BaCdTe2 (I-4m2, #119) by DFT-PBEsol => θD^el 166.9 K
FLaTe (P63/mmc, #194) by DFT-PBEsol => θD^el 286.8 K
ordered Mg0.75Hg0.25O (P3m1, #156) by DFT-PBEsol (remark: doubtful: two programs disagree under PBEsol) => θD^el 331.0 K
Ag3NaS4Sr2 (Cm, #8) by PET-OMat-S (machine-learned potential) => θD^el 261.0 K
Cu2O4Sr (Pmna, #53) by DFT-PBEsol => θD^el 376.9 K
HgO8W2Zn3 (P1, #1) by MACE-MPA-0+D3(BJ) (machine-learned potential) => θD^el 287.0 K
CoNiPdPt (Imma, #74) by PET-OMat-S (machine-learned potential) => θD^el 360.8 K
GaInS4Sr (P4/nbm, #125) by DFT-PBEsol => θD^el 265.3 K
Ni3PdV2 (Pmm2, #25) by SevenNet-0 (machine-learned potential) => θD^el 359.8 K
Pt3IrSi2 (P-4m2) by DFT-PBEsol => θD^el 337.1 K
InO4P (I41/amd, #141) by DFT-PBEsol => θD^el 514.4 K
Cu2CoBr4 (I-42m) by DFT-PBEsol => θD^el 177.1 K